Simulation summary

r2SCAN+rVV10 run on SnPuRbI6 (P312, No. 149) finished: μ_Pu = 4.93 μB